| Crystal | Space group | Functional | Remark | Mixing energy relative to LaSe2 and LaS2 in the Immm structure [meV/atom] |
|---|---|---|---|---|
| La2SeS3 | Imm2 | r2SCAN+D4 | doubtful: it includes the strain energy of another functional's geometry | -15.61 |
| LaSeS | Cm | DFT-HSE06 | - | 16.97 |